Calculated properties

Compound  Space group  System  Theory  Remark  Formation energy [eV/atom]  experiment
hafnium vanadium oxide (HfVO4)  P-4m2  -  r2SCAN  doubtful: it includes the strain energy of another functional's geometry  -3.09  -
lithium indium ditelluride  R3m  -  PBE  -  -0.58  -
PdPtS2  P-3m1  -  MACE-MPA-0 (machine-learned potential)  -  -0.08  -
lead tin iodide (PbSnI4)  C2/m  -  LDA  doubtful: it includes the strain energy of another functional's geometry  -0.88  -
intermetallic Mn2NiAu  P4/mmm  -  vdW-DF2  doubtful: it includes the strain energy of another functional's geometry  -0.06  -
Ge1 Li2 Se6 W1  R3  -  PET-MAD-S 1.6 (machine-learned potential)  -  -0.54  -
HfSnS4  Imma  -  PBE+rVV10L  doubtful: it includes the strain energy of another functional's geometry  -1.00  -
In2B4N3Sb3  P3m1  -  r2SCAN+SOC  doubtful: it includes the strain energy of another functional's geometry  0.41  -
intermetallic LaCd4  I4/mmm  -  PET-OMAD-S (machine-learned potential)  -  -0.21  -
beryllium selenate  I-4  -  rSCAN  doubtful: it includes the strain energy of another functional's geometry  -1.41  BeSeO4 (phase not stated): formation enthalpy -892.4 kJ/mol (298 K)
InGa3TeSe3  P3m1  -  PET-OMAD-S+D3(BJ) (machine-learned potential)  -  -0.40  -
calcium chromium gallium oxide (CaCr2Ga2O7)  C2/c  -  PBE+U  -  -2.33  -
ordered In0.25Ga0.25Al0.5P  P3m1  -  PET-MAD-S 1.6 (machine-learned potential)  -  -0.56  -
scandium iron carbide (Sc2Fe17C3)  R-3m  -  PBEsol  -  -0.09  -
lithium vanadium niobium oxide (LiVNbO4)  P4322  -  PBEsol  not the ground state  -2.32  -
lithium manganese oxide (LiMn2O3)  C2/c  -  r2SCAN  not the ground state; doubtful: it includes the strain energy of another functional's geometry  -2.03  -
niobium tungsten molybdenum carbide (NbW2Mo3C6)  P3m1  -  PBE  -  -0.20  -
As1 Ca1 Cd1 Cl1  P-6m2  -  LDA  doubtful: it includes the strain energy of another functional's geometry  -1.15  -
molybdenum rhenium sulfide (MoReS4)  P-6m2  -  PBE+D3(BJ)  -  -0.69  -
WSeTe  P-6m2  -  r2SCAN+rVV10  doubtful: it includes the strain energy of another functional's geometry  -0.31  -
boron subphosphide  R-3m  -  r2SCAN  -  -0.33  formation enthalpy -129.7 kJ/mol (298 K, from white phosphorus; uncertainty up to 25 kcal/mol; assumed Debye temperature used, vapour equilibrium)
TaNb3As2Sb2  Pmm2  -  PBEsol  -  -0.40  -
Ge1 Sb2 Se4  -  freestanding sheet  LDA  doubtful: it includes the strain energy of another functional's geometry  -0.17  -
Ge1 Mg1 S1 Se1  R3m  -  PET-OMat-S (machine-learned potential)  -  -0.73  -